First-principles data

rev-vdW-DF2 run on reaction H2O2* → 2 OH* on Rh(111) precovered with 1.3 hfac per nm², 1.57 nm² cell, hfac: hexafluoroacetylacetonate (remark: this method missed its lab check on clean surfaces' barriers; the saddle is mainly another motion than the bond's breaking) finished: reverse E_a relative to isolated adsorbed products = 2.80 eV
r2SCAN meta-GGA run on ZnTe (space group F-43m), cleavage on the (110) plane (remark: this method missed its lab check; leaves out plastic flow and lattice trapping) finished: ideally brittle (Griffith) mode I toughness, minimised over crack front orientation = 0.206 MPa m^0.5, maximum Griffith mode-I fracture toughness over crack-front directions = 0.222 MPa m^0.5
rev-vdW-DF2 run on Q³ α-cristobalite SiO2(101) surface (4.9 SiOH nm⁻²), band of the bend of OH bonded to Si (the lower in wavenumber of 2 such; one mode per cell) at the reacting site before the step O-Ru(C5H5)* + H2O + H2O → O-Ru(OH)* + CpH + H2O (earlier: RuCp2 binds at O-H and loses Cp as CpH), cell area 1.6 nm² (remark: such values missed their lab check in r2SCAN+rVV10) finished: harmonic frequency = 984 cm⁻¹
HSE06 hybrid DFT run on bixbyite In2O3 (space group Ia-3), N on O's site next to a vacancy of In, charge 0, spin 1, on the In site with 6 O at a mean 2.19 Å, about C1 symmetry, nucleus: N with 1 O at 1.24 Å and 2 In at 2.50 to 2.54 Å, part of the defect and with the most spin finished: site-projected net spin of p character (PAW sphere) = 0.779 electrons
DFT-LDA run on Na-substituted perovskite KTaO3 (1 Na on K sites per 8 formula units), stress-free, space group Pm-3m, pseudocubic axes a ≤ b ≤ c (remark: the same calculation in r2SCAN+rVV10 missed its lab check; the soft mode is very sensitive to the pseudopotentials) finished: soft-mode frequency ω_s in the a direction = 72 cm⁻¹, soft TO mode frequency for E ∥ b = 72 cm⁻¹, wavenumber of the soft transverse optical phonon polarised along c = 72 cm⁻¹, soft-mode dielectric strength normalised to the sum over all polar phonons (E ∥ a) = 0.61, soft-mode fraction of the ionic dielectric constant along b = 0.61, soft-mode share of the c-axis lattice permittivity = 0.61
HSE06 hybrid DFT run on ordered Hf0.5Zr0.5O2 (space group Pc, monoclinic), nitrogen-lanthanum pair (NO–LaHf), polar orthorhombic phase, Hf and Zr in alternate (001) planes, charge +1, spin 1/2, on the O site with 2 Hf and 2 Zr at a mean 2.19 Å, about C1 symmetry, nucleus: Hf with 6 O at 1.97 to 2.27 Å and 1 N at 2.15 Å, 2.15 Å from the atom with the most spin (remark: this charge is never the stable one; the isotropic part lacks core polarization) finished: ¹⁷⁷Hf A-tensor eigenvalue of smallest magnitude = -9.99 MHz, hafnium-177 hyperfine interaction tensor eigenvalue with the middle absolute value = -10.3 MHz, ¹⁷⁷Hf HFC principal value A_ii (greatest in magnitude) = -11.0 MHz
r2SCAN+rVV10 run on atomic N adsorbed on GaAs(100)-(2×2), ending in As-S pairs, surface coverage 0.78 /nm² (remark: not checked against measurements) finished: E_ads (negative for stable adsorption) = -3.85 eV, adsorption energy with respect to 1/2 N2(g) = 0.94 eV
ωB97X-D3(BJ) run on Ir(OH)2F4···H2O precursor complex on the gas-phase protolysis pathway to Ir(OH)3F3 + HF, quartet electronic state finished: scissile Ir–F bond distance = 1.89 angstrom, MBO(Ir–F) for the bond broken during the reaction = 0.77, scissile H–O bond distance = 0.97 angstrom, MBO(H–O) for the bond broken during the reaction = 0.97, Ir–O separation for the bond created by the reaction = 3.47 angstrom, bond order (Mayer) of the Ir–O bond formed on going from reactants to products = 0.04
DD-PBE0 on HSE06 geometries run on α-Al2O3, rhodium at the aluminum position (RhAl), charge -3, spin 1/2, about C1 symmetry, nucleus: O with 4 Al at 1.85 to 2.00 Å, 2.97 Å from the atom with the most spin (remark: this charge is never the stable one) finished: isotropic ¹⁷O hyperfine constant A_iso = -16.0 MHz, ¹⁷O dipolar hyperfine coupling T (A∥ = a_iso + 2T) = -2.46 MHz, ¹⁷O quadrupole coupling constant = 2.24 MHz, Voronoi spin population of the atom = 0.023 electrons
r2SCAN+rVV10//rev-vdW-DF2 run on the reaction CH3C(CH)NCCHN* → CH2C(CH)NCCHN* + H* on Co/Si-terminated CoSi2(110) (remark: not checked against measurements) finished: ΔE of reaction with adsorbates at infinite separation = 0.19 eV
HISS run on near-interfacial oxygen vacancy in the Al2SiO5/GaN(0001) system, 0.8 Å into the amorphous Al2SiO5 from interface 1, the Ga face, (0001), of GaN against Al2SiO5, total charge 0, reaction: the O vacancy + H2 → 2 H on its cations (remark: one path at one site in one model; not checked against measurements) finished: reverse barrier = 1.30 eV
RPBE ΔSCF on r2SCAN+rVV10 geometries run on clean Cu(111), Zn atom (bonded to 2 C, and to 2 Cu of the surface) of intact adsorbed ZnEt2, at a coverage of 0.67/nm² (remark: its lab check passed, but had no case like this; its calibration, in a metal, may not carry over; at best metastable, as a reacted form is lower) finished: Zn 2p3/2 core-level binding energy relative to E_F (calibrated against one experimental peak) = 1021.18 eV